formula & symmetry & case & method & remark & result \\
\hline
(110) Zr$_{2}$CoGe surface & P2$_{1}$/m & d$_{slab}$ = 9.0 Å & WC & doubtful: it includes the strain energy of another functional's geometry & surface formation energy 2.29 J m-2 \\
Sc$_{2}$Ir$_{3}$RuAs$_{4}$ & C222 & - & DFT-r2SCAN & - & density of states within about 0.4 eV of the Fermi energy 0.495 states/eV per atom \\